First-principles data

Q: What does PBE0-D3(BJ) on r2SCAN+rVV10 geometries give for the reaction Si-C + H2 → Si-H + H-C of one molecule with one Si-C bond in H-containing amorphous SiOCN (11 at.% H, simulated as Si$_{40}$O$_{40}$N$_{18}$C$_{10}$H$_{14}$) (lowest found in a search over such bonds) (remark: barely checked against measurements; the glass is a bond-switching model; probably about 0.2 eV too low, to judge by coupled cluster on molecules)?
A: The transition-state energy (relative to the free gas and the empty glass) is 1.62 eV.